PBEsol run on CdTaSbO6 [F-43m] finished: volumetric mass density = 7.096 g/cm^3, average nearest-neighbor distance ⟨d_NN⟩ = 2.045 angstrom, lattice constant a = 7.821 angstrom, mean bond length between the Cd site and its 12 nearest neighbours = 2.765 angstrom
PBEsol run on La3Pb7 [Cmmm] finished: volumetric mass density = 10.51 g/cm^3, average nearest-neighbor distance ⟨d_NN⟩ = 3.338 angstrom, lattice constant a = 4.759 angstrom, b = 25.81 angstrom, c = 4.805 angstrom, d_avg (Pb site to first-shell neighbours) = 3.397 angstrom
rev-vdW-DF2 run on ZrSn3S8 [Pm] finished: volumetric mass density = 4.221 g/cm^3, average nearest-neighbor distance ⟨d_NN⟩ = 2.578 angstrom, lattice constant a = 6.406 angstrom, b = 3.672 angstrom, c = 11.77 angstrom, β angle of the conventional unit cell = 90.67 deg
PBE run on Mg2SSe [R3m] finished: volumetric mass density = 2.660 g/cm^3, average nearest-neighbor distance ⟨d_NN⟩ = 2.498 angstrom, lattice constant a = 4.128 angstrom, c = 20.26 angstrom, mean bond length between the Mg site and its 4 nearest neighbours = 2.530 angstrom
PBEsol run on B2 AuCd [Pm-3m], +2.4% biaxial strain in the (001) plane (remark: doubtful: the k-mesh, or the interpolation on it, may be too coarse) finished: volumetric mass density = 13.98 g/cm^3, average nearest-neighbor distance ⟨d_NN⟩ = 2.882 angstrom, shortest Cd–X distance (X in the first shell) = 2.882 angstrom, longest center-to-vertex distance in the Cd coordination polyhedron = 2.882 angstrom, lattice strain perpendicular to the (001) planes = -4.244 % [measured: unstrained AuCd (trigonal, P31m): density = 14.02 g/cm³ (298 K, X-ray density, X-ray diffraction)]
PBE run on AlGaNAs [Pc] finished: volumetric mass density = 4.296 g/cm^3, average nearest-neighbor distance ⟨d_NN⟩ = 2.045 angstrom, lattice constant a = 5.958 angstrom, b = 7.595 angstrom, c = 6.348 angstrom, β angle of the conventional unit cell = 92.52 deg
PBEsol run on Li2VBiO6 [R3] finished: volumetric mass density = 5.570 g/cm^3, average nearest-neighbor distance ⟨d_NN⟩ = 1.918 angstrom, lattice constant a = 5.207 angstrom, c = 14.09 angstrom, mean bond length between the V site and its 6 nearest neighbours = 1.906 angstrom
PBE+D3(BJ) run on TiSSe [P-3m1] finished: volumetric mass density = 4.589 g/cm^3, average nearest-neighbor distance ⟨d_NN⟩ = 2.476 angstrom, lattice constant a = 3.412 angstrom, c = 11.40 angstrom, mean bond length between the Ti site and its 6 nearest neighbours = 2.476 angstrom
PBEsol run on TaZr2TiO8 [C2/m] finished: volumetric mass density = 6.234 g/cm^3, average nearest-neighbor distance ⟨d_NN⟩ = 2.010 angstrom, lattice constant a = 9.561 angstrom, b = 6.290 angstrom, c = 4.777 angstrom, β angle of the conventional unit cell = 90.74 deg
PBEsol run on AuIn4 [C2/m] finished: volumetric mass density = 9.049 g/cm^3, average nearest-neighbor distance ⟨d_NN⟩ = 2.931 angstrom, lattice constant a = 6.141 angstrom, b = 3.594 angstrom, c = 11.08 angstrom, β angle of the conventional unit cell = 100.1 deg
PBEsol run on ordered K0.5Na0.5TaS3 [P4/mmm] finished: volumetric mass density = 4.642 g/cm^3, average nearest-neighbor distance ⟨d_NN⟩ = 2.593 angstrom, lattice constant a = 4.795 angstrom, c = 9.588 angstrom, mean bond length between the S site and its 2 nearest neighbours = 2.398 angstrom
r2SCAN run on ordered Sn0.125Si0.375Ge0.5 [Cc] finished: volumetric mass density = 4.465 g/cm^3, average nearest-neighbor distance ⟨d_NN⟩ = 2.420 angstrom, lattice constant a = 8.003 angstrom, b = 13.88 angstrom, c = 7.713 angstrom, β angle of the conventional unit cell = 121.1 deg
PBEsol run on MnFe6Pt2Co [P4mm] finished: volumetric mass density = 11.76 g/cm^3, average nearest-neighbor distance ⟨d_NN⟩ = 2.477 angstrom, lattice constant a = 2.727 angstrom, c = 15.94 angstrom, mean bond length between the Co site and its 12 nearest neighbours = 2.522 angstrom
r2SCAN run on CoNiSi2 [Pmc2_1] finished: volumetric mass density = 6.179 g/cm^3, average nearest-neighbor distance ⟨d_NN⟩ = 2.258 angstrom, lattice constant a = 3.142 angstrom, b = 5.758 angstrom, c = 5.162 angstrom, d_avg (Si site to first-shell neighbours) = 2.358 angstrom
PBE+D3(BJ) run on ordered AgGaSe1.5Te0.5 [P3m1] finished: volumetric mass density = 6.123 g/cm^3, average nearest-neighbor distance ⟨d_NN⟩ = 2.543 angstrom, lattice constant a = 3.755 angstrom, c = 15.99 angstrom, mean bond length between the Ag site and its 4 nearest neighbours = 2.629 angstrom
PBE run on Au2CuClBr2 [P3m1] finished: volumetric mass density = 8.270 g/cm^3, average nearest-neighbor distance ⟨d_NN⟩ = 2.728 angstrom, lattice constant a = 3.830 angstrom, c = 10.32 angstrom, mean bond length between the Au site and its 6 nearest neighbours = 2.895 angstrom
PBE run on Zr2OsCo3 [R-3m] finished: volumetric mass density = 10.46 g/cm^3, average nearest-neighbor distance ⟨d_NN⟩ = 2.625 angstrom, lattice constant a = 4.955 angstrom, c = 12.31 angstrom, mean bond length between the Os site and its 6 nearest neighbours = 2.501 angstrom
PBEsol run on GaAl2P3 [P3m1] finished: volumetric mass density = 2.946 g/cm^3, average nearest-neighbor distance ⟨d_NN⟩ = 2.363 angstrom, lattice constant a = 3.862 angstrom, c = 9.455 angstrom, mean bond length between the P site and its 4 nearest neighbours = 2.364 angstrom
PBEsol run on Co2InCu [Cm] finished: volumetric mass density = 9.438 g/cm^3, average nearest-neighbor distance ⟨d_NN⟩ = 2.482 angstrom, lattice constant a = 8.611 angstrom, b = 2.792 angstrom, c = 4.467 angstrom, β angle of the conventional unit cell = 103.9 deg
PBEsol run on WCu2Al [Fm-3m] finished: volumetric mass density = 10.56 g/cm^3, average nearest-neighbor distance ⟨d_NN⟩ = 2.584 angstrom, lattice constant a = 5.967 angstrom, mean bond length between the Cu site and its 8 nearest neighbours = 2.584 angstrom
PBEsol run on rocksalt barium monotelluride [Fm-3m], +2.4% uniaxial strain along [001] finished: volumetric mass density = 5.146 g/cm^3, average nearest-neighbor distance ⟨d_NN⟩ = 3.466 angstrom, shortest Te–X distance (X in the first shell) = 3.466 angstrom, longest center-to-vertex distance in the Te coordination polyhedron = 3.558 angstrom, average lateral strain = -0.243 % [measured: unstrained BaTe (Fm-3m): density = 5.13 g/cm³ (298 K)]
PBEsol run on cubic lanthanum sesquioxide [Ia-3] finished: volumetric mass density = 6.030 g/cm^3, average nearest-neighbor distance ⟨d_NN⟩ = 2.398 angstrom, lattice constant a = 11.28 angstrom, mean bond length between the La site and its 6 nearest neighbours = 2.425 angstrom [measured: density = 5.898 g/cm³ (cubic), a = 11.36 Å (cubic)]
r2SCAN run on ordered Ga0.5Al0.5As [P3m1] finished: volumetric mass density = 4.483 g/cm^3, average nearest-neighbor distance ⟨d_NN⟩ = 2.454 angstrom, lattice constant a = 4.001 angstrom, c = 26.35 angstrom, mean bond length between the As site and its 4 nearest neighbours = 2.457 angstrom
PBEsol run on TaWMoP3 [P3m1] finished: volumetric mass density = 10.48 g/cm^3, average nearest-neighbor distance ⟨d_NN⟩ = 2.457 angstrom, lattice constant a = 3.232 angstrom, c = 9.694 angstrom, mean bond length between the W site and its 6 nearest neighbours = 2.452 angstrom
PBEsol run on ordered Cd0.25Hg0.25Zn0.5Se [P3m1], P3m1 order with 10% unlike pairs finished: volumetric mass density = 6.199 g/cm^3, average nearest-neighbor distance ⟨d_NN⟩ = 2.514 angstrom, lattice constant a = 4.138 angstrom, c = 27.44 angstrom
PBEsol run on nickel tantalate (NiTa2O6) [P-1] finished: volumetric mass density = 7.842 g/cm^3, average nearest-neighbor distance ⟨d_NN⟩ = 1.848 angstrom, lattice constant a = 4.979 angstrom, b = 7.382 angstrom, c = 9.168 angstrom, d_avg (Ta site to first-shell neighbours) = 1.877 angstrom
PBE+D3(BJ) run on ZrPtS2Se2 [P2/m] finished: volumetric mass density = 6.834 g/cm^3, average nearest-neighbor distance ⟨d_NN⟩ = 2.500 angstrom, lattice constant a = 5.716 angstrom, b = 3.657 angstrom, c = 5.911 angstrom, β angle of the conventional unit cell = 91.45 deg
PBEsol run on spinel mercury thiochromite, +1.5% uniaxial strain along [001] finished: volumetric mass density = 5.452 g/cm^3, average nearest-neighbor distance ⟨d_NN⟩ = 2.399 angstrom, shortest Hg–X distance (X in the first shell) = 2.501 angstrom, longest center-to-vertex distance in the Hg coordination polyhedron = 2.501 angstrom, average lateral strain = -0.581 % [measured: unstrained HgCr2S4 (spinel, Fd-3m): density = 5.32 g/cm³]
PBEsol run on zirconium monogermanide (ZrGe) [Cmcm] finished: volumetric mass density = 6.540 g/cm^3, average nearest-neighbor distance ⟨d_NN⟩ = 2.756 angstrom, lattice constant a = 3.767 angstrom, b = 6.496 angstrom, c = 6.800 angstrom, mean bond length between the Zr site and its 10 nearest neighbours = 3.085 angstrom
PBE run on LiMg6AlO8 [P4/mmm] finished: volumetric mass density = 3.437 g/cm^3, average nearest-neighbor distance ⟨d_NN⟩ = 2.024 angstrom, lattice constant a = 4.188 angstrom, c = 8.479 angstrom, mean bond length between the Al site and its 6 nearest neighbours = 2.010 angstrom
PBE run on K3Cl2Br [P-6m2] finished: volumetric mass density = 2.191 g/cm^3, average nearest-neighbor distance ⟨d_NN⟩ = 3.220 angstrom, lattice constant a = 4.440 angstrom, c = 11.90 angstrom, mean bond length between the K site and its 6 nearest neighbours = 3.242 angstrom
PBEsol run on Ti3PtGe4 [Pm] finished: volumetric mass density = 8.239 g/cm^3, average nearest-neighbor distance ⟨d_NN⟩ = 2.594 angstrom, lattice constant a = 5.264 angstrom, b = 3.752 angstrom, c = 6.508 angstrom, β angle of the conventional unit cell = 99.35 deg